DFT results

According to hybrid DFT (HSE06), defect complex of an oxygen vacancy and an added hydrogen atom near the a-HfO2/a-In3GaZn2O8 heterointerface (depth in a-In3GaZn2O8 = 6.4 Å, relative to interface 1) (remark: one site in one model; a lower structure may be missing; the passivant doesn't stay bonded at the defect; a nearby site is lower; a lower state of another sort isn't counted; not checked against measurements) has an Eb (positive if bound) vs. interstitial H 6.3 Å into amorphous In3GaZn2O8, EF at the valence band maximum of amorphous In3GaZn2O8 of -0.33 eV, a hydrogen binding energy with respect to interstitial H 6.3 Å into amorphous In3GaZn2O8 (positive = bound), Fermi level in the middle of the amorphous In3GaZn2O8 band gap of -0.33 eV and a binding energy versus interstitial H 6.3 Å into amorphous In3GaZn2O8, positive if bound, n-type limit with EF at the a-In3GaZn2O8 CBM of -0.33 eV.